the SiGe model cluster Si(GeH₃)(SiH₃)(OH)-GeH₃ at the second transition state of its silicon–germanium bond scission by HF in aqueous medium (3 further explicit waters, etchant at 1 mol/L, associative path; at this point: Si-Ge breaks) was studied in ωB97M-V/SMD//B3LYP-D4, where its Si(central)–Ge(leaving) Wiberg index equals 0.07, its central Si atomic charge (IAO) equals 1.13 e and its IAO-derived partial atomic charge on the Ge being displaced equals -0.36 e.
Within ωB97M-V/SMD//B3LYP-D4, the second transition state in the aqueous oxidation of the Si-Ge bond of Si(OH)F2-GeH3 (a cluster model of SiGe) by H2O2 (3 further explicit waters, etchant at 1 mol/L, multistep oxidation; at this point: Ge-O forms, Si-Ge breaks, O-O breaks and H transfer) is found to have a Si(central)–Ge(leaving) Wiberg index of 0.65, a central Si atomic charge (IAO) of 1.75 e and an IAO-derived partial atomic charge on the Ge being displaced of 0.08 e.
Within ωB97M-V/SMD//B3LYP-D4, the first TS on the Si–Ge cleavage pathway for F⁻ attack on the SiGe model cluster SiH₂(GeH₃)-GeH₃ in aqueous solution (4 further explicit waters, etchant at 1 mol/L, associative path; at this point: Si-F forms) is found to have a Si(central)–Ge(leaving) Wiberg index of 0.88, a central Si atomic charge (IAO) of 0.46 e, an IAO-derived partial atomic charge on the Ge being displaced of 0.10 e and a Wiberg index for the partially formed Si-F bond of 0.16.